Computed values

Calculations on NbCrC$_{2}$ in Pmm2 with DFT (PBEsol) yield a formation energy per atom of -0.04 eV per atom.

Calculations on ordered HgS$_{0.5}$Te$_{0.5}$ in R3m with DFT (PBEsol) yield a volume of 29.7 Å³ per atom.

With DFT-LDA, we obtain for InSc$_{3}$O in Pm$\bar{3}$m a volume of 16.4 Å³ per atom.

With vdW-DF3-opt1, we obtain for GaHgCl$_{4}$ in P$\bar{1}$ a calculated minimum vertical band gap of 2.783 eV.

Calculations on rhombohedral GaLaO$_{3}$ in R$\bar{3}$c with DFT (PBEsol) yield an ω$_{max}$(Γ) of the simulation cell of 699.5 cm-1.

With DFT (PBEsol), we obtain for ordered SrTe$_{0.8}$Se$_{0.2}$ in C2/m a volume of 34.7 Å³ per atom.

With HSE06 hybrid DFT, we obtain for Sc$_{5}$LaO$_{9}$ in Cm a calculated energy band gap of 4.73 eV.

With r2SCAN meta-GGA, we obtain for ZnLaPtAu in R3m a density of states N(E) averaged over approximately E$_{F}$ ± 0.2 eV of 0.442 states/eV per atom, an average v$_{F}$ of 6.304 10⁵ m/s, an intraband plasma frequency ω$_{p}$ (isotropic average) of 5.006 eV, an unscreened plasma energy in the basal plane of 5.514 eV, an ω$_{p}$ ∥ c of 3.792 eV and a ⟨ρλ⟩ (orientational average) of 14.41 10⁻¹⁶ Ω m².

With DFT-LDA, we obtain for AlInZrHf in P4mm a calculated energy band gap of 0.00 eV.

Calculations on infinite-layer SrCuO2 in P4/mmm with PET-OMAD-S (machine-learned potential) yield a lowest Γ-point phonon frequency excluding acoustic modes (imaginary reported as negative) of 141.9 cm-1.

With rev-vdW-DF2, we obtain for SnSiSSe3 in Cm a calculated energy band gap of 0.32 eV.

Calculations on ZrSe$_{3}$ in P2$_{1}$/m (-2% uniaxial strain parallel to [010]) with GFN1-xTB (tight binding) yield a density of states N(E) averaged over approximately E$_{F}$ ± 0.2 eV of 0.066 states/eV per atom, a ΔE vs. the undeformed cell of 2.783 meV atom⁻¹ and a uniaxial stress (+ tensile, − compressive) of -1.949 GPa.

Calculations on AuPdRhZr in Pmmm with r2SCAN+SOC yield a formation energy per atom of -0.78 eV per atom.

Calculations on In$_{4}$TlI$_{4}$Br in Immm with r2SCAN meta-GGA yield a formation energy per atom of -0.71 eV per atom.

With OFR2, we obtain for InPt$_{5}$ in P$\bar{6}$2m a volume of 15.8 Å³ per atom.

With HSE06 hybrid DFT, we obtain for CdAuLaGe$_{2}$ in I$\bar{4}$m2 a density of states N(E) averaged over approximately E$_{F}$ ± 0.2 eV of 0.396 states/eV per atom.